DFT results

GGA-PBE predicts that zirconia (ZrO2) [P42/nmc] (-4.5% biaxial strain in the (100) plane) has a mean electron mass of 0.77 m_e. LAK predicts that Sc2AlN3 [Imm2] (remark: doubtful) has a mean electron mass of 1.02 m_e.